Calculated properties

[r²SCAN] interstitial boron in the (112)[1-10] symmetrical tilt boundary of θ-phase CuAl2, areal solute density 1.21 atoms/nm² (remark: not checked against measurements; may include another fault beside the boundary; a lower structure may exist; the solute's site lies off the boundary plane; the functionals disagree on the sign): E_seg at the most stable site vs. the same site type in bulk CuAl2 (negative if bound) = -0.01 eV